First-principles data

At the HSE06 level, a Cu_Nb^{0} center (14-fold site) in Nb3Ru4Cu in I4/mmm, no. 139 (32 atoms per supercell, pure elements as reference) (remark: doubtful: it includes the strain energy of another functional's geometry) shows a formation energy E_f of 1.88 eV.
At the TM level, a Va_Al^{0} center in MgPt2Al in I4/mmm, no. 139 (32 atoms per supercell, pure elements as reference) shows a formation energy E_f of 2.15 eV.
According to r2SCAN+SOC, a Va_Ga^{0} center in SrZn3Ga2 in P6/mmm, no. 191 (36 atoms per supercell, pure elements as reference) (remark: doubtful: it includes the strain energy of another functional's geometry) has a formation energy E_f of 0.33 eV.
According to OFR2, a Va_O^{0} center (site 2 of 6) in Ta2NbVO10 in Amm2, no. 38 (28 atoms per supercell, pure elements as reference) (remark: doubtful: it includes the strain energy of another functional's geometry) has a formation energy E_f of 4.23 eV.
At the r2SCAN level, a Va_Se^{0} center (site 2 of 4) in PbCd5S2Se4 in Cm, no. 8 (36 atoms per supercell, pure elements as reference) shows a formation energy E_f of 3.22 eV.
At the PBEsol level, an Au_K^{0} center in ordered K0.5Na0.5AuSe in Amm2, no. 38 (24 atoms per supercell, pure elements as reference) shows a formation energy E_f of 2.13 eV.
According to PBEsol, a Va_Zr^{0} center (site 3 of 3) in ZrTaC2 in P3m1, no. 156 (36 atoms per supercell, pure elements as reference) has a formation energy E_f of 8.04 eV.
According to HSE06, a Va_O^{0} center (site 3 of 4) in body-centered tetragonal NbO2 in I4_1/a, no. 88 (O-rich limit, 48-atom supercell) (remark: doubtful: it includes the strain energy of another functional's geometry) has a formation energy E_f of 6.26 eV.
At the MACE-MPA-0 (machine-learned potential) level, a Mg_P^{0} center (6-fold site) in MgMn6P4 in P-6m2, no. 187 (33 atoms per supercell, pure elements as reference) shows a formation energy E_f of 3.17 eV.
According to HSE06, a Va_Ti^{0} center in a sheet of TiGeTe4 (36 atoms per supercell, pure elements as reference) (remark: doubtful: it includes the strain energy of another functional's geometry) has a formation energy E_f of 4.67 eV.
At the optB88-vdW level, a Ga_Zr^{0} center (9-fold site) in Zr2Cu2Ga3 in P2_1/m, no. 11 (28 atoms per supercell, pure elements as reference) (remark: doubtful: it includes the strain energy of another functional's geometry) shows a formation energy E_f of 2.79 eV.
According to PET-OMAD-S (machine-learned potential), a Va_N^{0} center in InGaNAs in Pmm2, no. 25 (32 atoms per supercell, pure elements as reference) has a formation energy E_f of -0.19 eV.
According to OFR2, a neutral Sc-on-Ru antisite in Sc3Ru3Ge2Si in P-62m (27-atom cell, from the pure elements) (remark: doubtful: it includes the strain energy of another functional's geometry) has a formation energy E_f of 1.19 eV.
According to r2SCAN+rVV10, a Va_Ta^{0} center in Mg5Ta3N8 in R-3m, no. 166 (32 atoms per supercell, pure elements as reference) has a formation energy E_f of 9.23 eV.
According to PET-OMat-S (machine-learned potential), a P_B^{0} center (next to 4 P) in B6P3AsSb2 in Cm, no. 8 (36 atoms per supercell, pure elements as reference) has a formation energy E_f of 1.87 eV.
According to GAM, a Va_Pt^{0} center in PtCu3Al in R3m, no. 160 (35 atoms per supercell, pure elements as reference) (remark: doubtful: it includes the strain energy of another functional's geometry) has a formation energy E_f of 1.56 eV.
At the HSE06 level, a Va_P^{0} center in Cs2NiP2S6 in P2_1/c, no. 14 (44 atoms per supercell, pure elements as reference) shows a formation energy E_f of 3.11 eV.
At the SevenNet-0 (machine-learned potential) level, a Ga_Cr^{0} center in CrGaAl2 in I4/mmm, no. 139 (32 atoms per supercell, pure elements as reference) shows a formation energy E_f of 0.86 eV.
According to optB88-vdW, a Zn_i^{0} center in La2Pd3ZnGe4 in P-4m2, no. 115 (30 atoms per supercell, pure elements as reference) (remark: doubtful: it includes the strain energy of another functional's geometry) has a formation energy E_f of 2.45 eV.
At the rSCAN level, an Au_i^{0} center in YAu2Ga2 in I4/mmm, no. 139 (25 atoms per supercell, pure elements as reference) (remark: doubtful: it includes the strain energy of another functional's geometry) shows a formation energy E_f of 1.12 eV.
According to r2SCAN+rVV10, a neutral Co-on-Pt antisite in Fe2Co2PtNi in P3m1 (36-atom cell, from the pure elements) has a formation energy E_f of 0.46 eV.
According to r2SCAN, a B_i^{0} center in HfRhAs in Pnma, no. 62 (24 atoms per supercell, pure elements as reference) has a formation energy E_f of 2.81 eV.
According to PBEsol, a Va_Ga^{0} center in ZnGa2SnN4 in Pmm2, no. 25 (32 atoms per supercell, pure elements as reference) (remark: doubtful) has a formation energy E_f of 6.68 eV.
At the PBEsol level, a neutral Sr vacancy (next to 12 Pt and 4 Sr) in Sr3Pt8Zn in Cm (36-atom cell, from the pure elements) shows a formation energy E_f of 3.08 eV.